Calculated properties

The Cu_i defect in zinc-blende BAs (q = +1, without phonon-carrier scattering) was studied in r2SCAN + T-matrix and Boltzmann transport (remark: this method missed its lab check on dopants that give free carriers), where its threshold defect concentration (lowering the lattice thermal conductivity at 300 K by 10%) equals 6.2e+17 cm⁻³ and its threshold defect concentration (lowering the lattice thermal conductivity at 300 K by 50%) equals 6.6e+18 cm⁻³.
The Mg_Ga defect in zinc-blende GaP [F-43m, no. 216] (q = -1, without phonon-carrier scattering) was studied in HSE06 (partly with r2SCAN force constants) + T-matrix and Boltzmann transport (remark: the same calculation in r2SCAN missed its lab check on dopants that give free carriers; the defect's scattering is probably a little low), where its threshold defect concentration (lowering the lattice thermal conductivity at 300 K by 10%) equals 1e+19 cm⁻³ and its threshold defect concentration (lowering the lattice thermal conductivity at 300 K by 50%) equals 1.3e+20 cm⁻³.
Within PBEsol (partly with r2SCAN force constants) + T-matrix and Boltzmann transport, Se on C's site in 4H-SiC [P63mc] (4H polytype, hexagonal (h) C site, neutral, averaged over directions) (remark: the same calculation in r2SCAN missed its lab check; from a small supercell, whose images affect the defect strongly) is found to have a threshold defect concentration (lowering the lattice thermal conductivity at 300 K by 10%) of 1.5e+18 cm⁻³ and a threshold defect concentration (lowering the lattice thermal conductivity at 300 K by 50%) of 3.8e+19 cm⁻³.
Within HSE06 (partly with r2SCAN force constants) + T-matrix and Boltzmann transport, the O_C defect in cubic diamond (C) (q = -2, without phonon-carrier scattering) (remark: the same calculation in r2SCAN missed its lab check on dopants that give free carriers; from a small supercell, whose images affect the defect strongly) is found to have a threshold defect concentration (lowering the lattice thermal conductivity at 300 K by 10%) of 1.7e+18 cm⁻³ and a threshold defect concentration (lowering the lattice thermal conductivity at 300 K by 50%) of 2.4e+19 cm⁻³.